PBEsol gives NiV4S8 (C2/m) (remark: the magnetic order is undecided) a net moment of 0.11 μB per atom. LDA against the same structure gives HoSeF (P4/nmm) (compare: structure) an energy in LDA above the lower structure in its try's report of -38 meV per atom. r²SCAN+rVV10 predicts that CsMnSe2 (I-4m2) has a density of 4.82 g/cm³, an energy above competing phases of 149 meV/atom, a cohesive energy of 3.40 eV/atom and a states at Fermi level of 0.47 per eV per atom. the learned potential PET-MAD predicts that NbNI (Pmmn) has a height above the crystal of the lowest other structure that a search finds of 123 meV per atom. r2SCAN predicts that SrPt2GeSi (I4mm) has an energy of formation of -0.86 eV per atom. r2SCAN predicts that La2CdBi4 (I-4m2) (no spin) has an energy of formation of -0.75 eV per atom. PBE predicts that CaMn6P4 (P-6m2) has an energy of formation of -0.61 eV per atom. r²SCAN+rVV10 predicts that Rb2Fe4Se3S3 (Pm) has a largest atomic moment of 3.12 μB, a magnetisation of 0.00 T and a lead of parallel spins over the best other order of -542 meV per magnetic atom. r2SCAN gives GdMg2Ag (Fm-3m) a volume of 22.0 Å³ per atom. HSE06 predicts that Cs4SeS3 (Pmm2) has a calculated band gap of 2.48 eV. r²SCAN+rVV10, at 0 K, by one route predicts that NiMnS2 (R3m) has a spontaneous polarisation of 43.2 μC/cm². r²SCAN+rVV10 predicts that Cs3Pd2Pb10 (Amm2) has a calculated band gap of 0.00 eV.